DFT results

TaMoSi [P6̄2m, No. 189], Sb-on-Si substitution (6-fold site), site fraction 1/9; r2SCAN+SOC (remark: doubtful: it includes the strain energy of another functional's geometry); substitution energy 3.24 eV
CrGa2AlO6 [R3], Sn substituting for Cr, 1 in 4; hybrid DFT (HSE06) (remark: doubtful: it includes the strain energy of another functional's geometry); substitution energy 4.86 eV
NiCuAl₂ [Fm3̄m, No. 225], Au-on-Cu substitution, site fraction 1/8; BLYP (remark: doubtful: it includes the strain energy of another functional's geometry); substitution energy 0.37 eV
SrCa₂Pd₂ [P4/mbm, No. 127], Au-on-Pd substitution, site fraction 1/12; DFT (PBEsol); substitution energy -0.40 eV
Sn₃Si₃CGe₅ [Cm, No. 8], P-on-Ge substitution (site 1 of 5), site fraction 1/15; DFT (LDA) (remark: doubtful: it includes the strain energy of another functional's geometry); substitution energy 0.02 eV
Ca₂CoC₂N₂ [C2/c, No. 15], Cu-on-Co substitution, site fraction 1/4; PET-OMat-S (machine-learned potential); substitution energy 1.87 eV
Cr₃Ge [Pm3̄n, No. 223], Ag-on-Cr substitution, site fraction 1/24; DFT (PBEsol); substitution energy 2.99 eV
Sc12FeAl3 [P4/mmm], Mn substituting for Sc (site 2 of 5), 1 in 24; MACE-MPA-0 (machine-learned potential); substitution energy 0.38 eV
In₄GaP₂As₃ [P1, No. 1], Sn-on-P substitution (next to 1 Ga and 3 In), site fraction 1/6; PET-OMAD-S+D3(BJ) (machine-learned potential); substitution energy 1.38 eV
SrPt₂B [P3₂12, No. 153], N-on-B substitution, site fraction 1/9; DFT (PBEsol); substitution energy 1.35 eV
Cs2Li3Br5 [C2/m], Se substituting for Br (4-fold site), 1 in 15; PET-OMat-S+D3(BJ) (machine-learned potential); substitution energy 2.80 eV
LiSrP [P6̄m2, No. 187], Bi-on-Sr substitution, site fraction 1/8; optPBE-vdW (remark: doubtful: it includes the strain energy of another functional's geometry); substitution energy 2.46 eV